DFT results

Calculations on Re2P [#62] with r2SCAN+rVV10, corrected for spin-orbit coupling yield a ΔHf of -0.28 eV/atom.
Calculations on CsLaP4O12 [P21] with B3LYP yield an a of 7.335 angstrom, a b of 9.422 angstrom, a cell parameter along the c axis of 8.975 angstrom and a ∠(a, c) of 99.36 degrees.